With r²SCAN, we obtain for the (121) surface of Tm3Cu4Ga4 in Immm (remark: on (121), with the saddle 0.14 eV below the gas) a r2SCAN NH3(g) dissociative chemisorption barrier of 0.00 eV. With r²SCAN, we obtain for a La2Ni2Zn(011) slab in Immm, #71 a r2SCAN NH3(g) dissociative chemisorption barrier of 0.00 eV, an activation barrier Ea for NH3(ads) dissociation calculated with the r2SCAN functional of 0.43 eV, a r2SCAN transition-state energy for NH3 dissociation of -0.28 eV, a NH3 adsorption energy ΔE_ads in the molecular state from r2SCAN of -0.71 eV and a dissociative chemisorption energy of NH3 with fragments on neighbouring sites at the r²SCAN level of -1.85 eV. With r²SCAN, we obtain for a Tm3Cu4Si4(110) slab in Immm, #71 (remark: on (110), with the saddle 0.35 eV below the gas) a r2SCAN NH3(g) dissociative chemisorption barrier of 0.00 eV.